First-principles data

BaIrGe in P4/nmm, +3% biaxial strain in the (001) plane, other dimensions held by DFT-PBEsol => lowest optical phonon at the zone centre (negative if imaginary) 66.68 cm⁻¹
silver aluminum diselenide (AgAlSe2) in P3m1, trigonal, +1.5% uniaxial strain along [1-100], other dimensions held by hybrid DFT (HSE06) => lowest optical phonon at the zone centre (negative if imaginary) 33.99 cm⁻¹
Os2S5 in C2/m by MACE-MPA-0 (machine-learned potential) => lowest optical phonon at the zone centre (negative if imaginary) 56.16 cm⁻¹
In6As5Sb in P-4m2, tetragonal by PET-OMat-S (machine-learned potential) => lowest optical phonon at the zone centre (negative if imaginary) 34.01 cm⁻¹, mean lattice thermal conductivity at 300 K 10.52 W/(m K), lattice thermal conductivity across the c axis at 300 K 11.25 W/(m K), lattice thermal conductivity along the c axis at 300 K 9.050 W/(m K), mean lattice thermal conductivity at 300 K with a single isotope of each element 10.54 W/(m K)
ordered Pd2In0.5Ga0.5Al2 in C2/m, monoclinic, -2% uniaxial strain along [001] by DFT (r2SCAN) => lowest optical phonon at the zone centre (negative if imaginary) 60.78 cm⁻¹
GeSi3 in I-42d, -3% uniaxial strain along [100] by MACE-MPA-0 (machine-learned potential) => lowest optical phonon at the zone centre (negative if imaginary) 123.4 cm⁻¹
Cd2Zn in Fm-3m, cubic by optB88-vdW => lowest optical phonon at the zone centre (negative if imaginary) 89.91 cm⁻¹
NiAs-type barium monoxide, +2% biaxial strain in the (10-10) plane, other dimensions held by DFT (r2SCAN) => lowest optical phonon at the zone centre (negative if imaginary) 71.55 cm⁻¹